Calculated properties

NaMoTl2F6 (space group No. 225), Sn on the Tl site, on 1 of 8 sublattice sites by HSE06 (remark: doubtful: the moment doesn't fit the electron count, so bands are partly filled on this k-mesh) -> calculated widest band gap in the vicinity of the Fermi level 2.543 eV, calculated energy gap between occupied and unoccupied states 0.000 eV, total spin magnetic moment of the cell 11.75 μB, max. atomic spin moment ms 1.971 μB
Ba5Ga (space group No. 123) by GAM (remark: doubtful: it includes the strain energy of another functional's geometry) -> E_f 0.0 eV atom⁻¹
SrPdGa (space group P-62m) by r2SCAN -> calculated density 6.572 g/cm3, average nearest-neighbour interatomic distance 2.880 Å, avg. distance from Ga to its 6 NNs 2.849 Å
Sn4Ge4SSe7 (space group No. 6), neutral Sn vacancy (site 1 of 3), cell size N_atoms = 32 by r²SCAN+rVV10 -> average outward displacement of the defect's nearest neighbors 0.072 Å, largest displacement of a host atom 0.515 Å
wurtz-kesterite Li2CoSnS4 by r2SCAN -> max. atomic spin moment ms 2.418 μB
AlGa3S3Se (space group No. 8) by HSE06+D3(BJ) -> calculated energy gap 2.1 eV
K5LiSb2 (space group No. 166) by PBEsol -> calculated widest band gap in the vicinity of the Fermi level 0.627 eV, calculated energy gap between occupied and unoccupied states 0.627 eV
Ca3Pd2Au (space group P4/mmm), (110) surface, 9.9 Å film by HSE12 (remark: doubtful) -> N(E) within ~0.2 eV of EF 0.224 states/eV per atom